Crystal; Space group; Theory; Result; experiment
tetragonal Mg₂MoO₄; #91; r2SCAN+U; "high-frequency edge of the phonon DOS 739 cm⁻¹; frequency of the uppermost LO branch as q → 0 739 cm⁻¹; average phonon frequency ⟨ω⟩ 390 cm⁻¹; ΘD from the first moment of the phonon DOS 748 K; largest gap in the phonon spectrum 0 cm⁻¹; zero-point vibrational energy 72.5 meV/atom"; -
RbCl; Pm-3m; r2SCAN+rVV10; "high-frequency edge of the phonon DOS 181 cm⁻¹; frequency of the uppermost LO branch as q → 0 181 cm⁻¹; average phonon frequency ⟨ω⟩ 101 cm⁻¹; ΘD from the first moment of the phonon DOS 193 K; largest gap in the phonon spectrum 0 cm⁻¹; zero-point vibrational energy 18.7 meV/atom"; "RbCl (Fm-3m): zone-centre LO phonon = 173 cm⁻¹ (infrared reflectivity oscillator fit); RbCl (NaCl type, Fm-3m): Debye temperature = 157 K (diffraction, from X-ray Debye-Waller factors)"
monoclinic WO₃; #14; DFT-r2SCAN; "high-frequency edge of the phonon DOS 1072 cm⁻¹; average phonon frequency ⟨ω⟩ 405 cm⁻¹; ΘD from the first moment of the phonon DOS 776 K; largest gap in the phonon spectrum 144 cm⁻¹; zero-point vibrational energy 75.3 meV/atom; gravimetric heat capacity at constant volume (298 K) 0.312 J/g·K"; WO3 (phase not stated): Debye temperature = 380 K (1 to 55 K, calorimetric, heat capacity)
orthorhombic LiH₂AsO₄; #33; DFT-r2SCAN; "high-frequency edge of the phonon DOS 2884 cm⁻¹; frequency of the uppermost LO branch as q → 0 2884 cm⁻¹; average phonon frequency ⟨ω⟩ 710 cm⁻¹; ΘD from the first moment of the phonon DOS 1361 K; largest gap in the phonon spectrum 1251 cm⁻¹; zero-point vibrational energy 132.0 meV/atom"; -